When the surface reaction between AlH3F* and WOF3* giving WHOF3* and AlH2F* on tungsten (110) is calculated with optB88-vdW//rev-vdW-DF2 (remark: this method puts whole depositions too far uphill), the ΔEr (each adsorbed species calculated separately) is 0.78 eV. We ran HSE06-D3(BJ)//r2SCAN+rVV10 on the reaction SiH2Cl* → SiHCl* + H* (decomposition of an adsorbed fragment; the group's H moves to a surface Si atom that is bonded to its site, and its Si atom bonds to a surface Si atom that is bonded to its site) at neighbouring atoms of two dimers in one row (Si-SiH2Cl and Si-Cl) on clean Si(001)-(2×1) apart from the reaction site (2.36 nm² simulation cell) (remark: not checked against measurements; a bare dimer is flat rather than buckled in some state; a structure isn't fully relaxed; its electronic state is in doubt) and found that its ΔEr to the product at the lowest-energy site found is -0.93 eV. We ran rev-vdW-DF2 on the reaction CHCHCCHCH* → CHCHC* + C2H2* on Ni-terminated δ-Ni2Si(100) (axes b < a < c) (remark: not checked against measurements) and found that its ΔEr (each adsorbed species calculated separately) is 0.44 eV. We ran r2SCAN+rVV10//rev-vdW-DF2 on *CH3C(O)O → *CH2C(O)O + *H over Mo(110) (remark: not checked against measurements) and found that its ΔEr (each adsorbed species calculated separately) is -0.31 eV. When the reaction [C6H6N]* + Ru(tmm)(CO)3 → [C6H6N]Ru(tmm)(CO)2* + CO (Ru(tmm)(CO)3 = tricarbonyl(trimethylenemethane)ruthenium) at a full inhibitor layer of aniline (bound by aniline + OH* → C6H6N* + H2O; 2.3 per nm²), less one molecule per cell, on hydroxylated (-111) surface of monoclinic ZrO2, with 4.5 bridging OH groups per nm² (1.33 nm² periodic slab model) is calculated with r2SCAN+rVV10 (remark: not checked against measurements; the separated products may be too high), the ΔE, separated reactants → separated products is 0.85 eV. We ran r2SCAN+rVV10//rev-vdW-DF2 on the reaction Pt(acac)2* + H* → Pt(acac)* + Hacac* on Si-terminated PtSi(011) (axes b < a < c) (Hacac: acetylacetone (enol), acac: acetylacetonate) (remark: this method puts whole depositions too far uphill) and found that its ΔEr (each adsorbed species calculated separately) is -2.95 eV. When cyclo[CH2CH2CH2CH2CH2CH2]* → cyclo[CH2CH2CH2CH2CH2CH]* + H* on the Si-terminated (110) surface of Mo5Si3 is calculated with r2SCAN+rVV10//rev-vdW-DF2 (remark: not checked against measurements), the ΔEr (each adsorbed species calculated separately) is -0.24 eV. We ran RPBE//rev-vdW-DF2 on the reaction CH2C(C)CHO* → CH2C(C)CO* + H* on Ru(10-15) (remark: not checked against measurements) and found that its ΔEr (each adsorbed species calculated separately) is 0.19 eV. We ran optB88-vdW//rev-vdW-DF2 on the reaction SiBr3N(CH3)2* → N(CH3)2* + SiBr3* on Si-terminated NbSi2(10-12) (remark: not checked against measurements) and found that its ΔEr (each adsorbed species calculated separately) is -1.10 eV. We ran RPBE//rev-vdW-DF2 on SiI3N(C(CH3)(NCH3))(CH3)* → Me-amd* + SiI3* on the Si-terminated CoSi2(111) surface (Me-amd: N,N'-dimethylacetamidinate) (remark: not checked against measurements; a lower, chelated state may have been missed) and found that its ΔEr (each adsorbed species calculated separately) is -1.08 eV. When the surface reaction Al(acac)(CH3)(ads) → Al(CH3)(ads) + acac(ads) on CoAl(110) with Al/Co termination (acac: acetylacetonate) is calculated with optB88-vdW//rev-vdW-DF2 (remark: this method puts whole depositions too far uphill; the program warned about an electronic state), the ΔEr (each adsorbed species calculated separately) is 0.60 eV. When the elementary step MoCl4(ads) + Si(ads) → MoCl3(ads) + SiCl(ads) on the Si-terminated (110) surface of Mo3Si is calculated with RPBE//rev-vdW-DF2 (remark: this method puts whole depositions too far uphill), the ΔEr (each adsorbed species calculated separately) is -0.55 eV. When *AlF2 → *AlF + *F over Rh(111) is calculated with RPBE//rev-vdW-DF2 (remark: this method puts whole depositions too far uphill), the ΔEr (each adsorbed species calculated separately) is 1.16 eV. When the surface reaction Me-amd(ads) + N2H4(ads) → HMe-amd(ads) + NH2NH(ads) on Cu(111) (HMe-amd: N,N'-dimethylacetamidine, Me-amd: N,N'-dimethylacetamidinate) is calculated with r2SCAN+rVV10//rev-vdW-DF2 (remark: not checked against measurements), the ΔEr (each adsorbed species calculated separately) is 0.00 eV. We ran RPBE//r2SCAN+rVV10 on the etch step *TaCl4 + *Cl → TaCl5(g) (the Ta is an adatom, and takes Cl from the terrace) on Ta(110) with a terrace Cl density of 3.3 per nm² (in-plane supercell area: 1.23 nm2) (remark: not checked against measurements) and found that its reaction energy to the separated products is 2.83 eV. We ran r2SCAN+rVV10//rev-vdW-DF2 on CH2C(ad) → CHC(ad) + H(ad) on β-Mo2N(001) (Mo/N-terminated) (remark: not checked against measurements) and found that its ΔEr (each adsorbed species calculated separately) is 0.47 eV. When the reaction Ru(dmbd)(CO)3 → RuC9H10O3* (in which its C bonds to the surface's N; Ru(dmbd)(CO)3 = tricarbonyl(2,3-dimethylbutadiene)ruthenium) on bare TiN(100) (1.16 nm² cell) is calculated with r2SCAN+rVV10 (remark: not checked against measurements), the reaction energy from the separated reactants to the adsorbed products is -1.44 eV. We ran r2SCAN+rVV10//rev-vdW-DF2 on the reaction Ta(CH3)2Cl* → Ta(CH3)2* + Cl* on Al-terminated Al3Ta(110) (remark: this method puts whole depositions too far uphill) and found that its ΔEr (each adsorbed species calculated separately) is 0.37 eV. When the reaction O-H* + RuCp2 → O-Ru(C5H5)* + CpH (RuCp2 = bis(cyclopentadienyl)ruthenium) on amorphous HfO2 with 6.7 OH/nm² (1.19 nm² periodic slab model) is calculated with ωB97M-V//r2SCAN+rVV10 (remark: not checked against measurements; one patch of a glass that a learned potential made), the reaction energy from the separated reactants to the adsorbed products is 0.58 eV, the ΔE, separated reactants → separated products is 1.61 eV, the reaction energy from the separated reactants to the separated products, with the surface annealed is 1.28 eV and the byproduct desorption energy, E_des is 1.03 eV. We ran r2SCAN+rVV10//rev-vdW-DF2 on the reaction H2* → 2 H* on Al-terminated θ-CuAl2(001) precovered with 8.2 CH3 per nm² (periodic surface cell of 1.46 square nanometres) (remark: not checked against measurements) and found that its ΔEr (each adsorbed species calculated separately) is -0.25 eV. When the etch step *Sr + *OH + HCl(g) + H2O(g) → *Sr-Cl + H2O(g) + H2O(g) (HCl turning OH into H2O, with H2O as the proton's relay, with its Cl going to Sr) on hydroxylated tetragonal SrTiO3(001), SrO-ended, with 3.3 OH that bridge two Sr and 3.3 lattice OH per nm² (in-plane supercell area: 1.21 nm2) is calculated with ωB97M-V//r2SCAN+rVV10 (remark: not checked against measurements; the surface is metastable, as it has a lower form), the E_rxn, isolated reactants to isolated products is -1.15 eV. We ran optB88-vdW//r2SCAN+rVV10 on the reaction O-[C2H6ClSi]* + Hf(NMe2)4 → O-Hf(NMe2)3* + [C2H6ClSi]NMe2 (Hf(NMe2)4 = tetrakis(dimethylamido)hafnium) at a full inhibitor layer of dichlorodimethylsilane (bound by SiMe2Cl2 + H* → SiC2H6Cl* + HCl; 2.8 per nm²), less one molecule per cell, on amorphous SiO2 with 4.1 OH/nm² (1.45 nm² periodic slab model) (remark: not checked against measurements; one patch of a glass that a learned potential made; the slab has a lower form) and found that its reaction energy from the separated reactants to the adsorbed products is -0.80 eV and its ΔE, separated reactants → separated products is -0.83 eV. When the elementary step SiIOCH(CH3)2* + * → CH3CH(CH3)O* + SiI* on Si-terminated TiSi2(111) in the C54 phase is calculated with r2SCAN+rVV10//rev-vdW-DF2 (remark: not checked against measurements), the ΔEr (each adsorbed species calculated separately) is 0.20 eV. When HCN(ads) → CN(ads) + H(ads) on RhAl(110) with mixed Al/Rh termination is calculated with RPBE//rev-vdW-DF2 (remark: not checked against measurements), the ΔEr (each adsorbed species calculated separately) is -0.27 eV.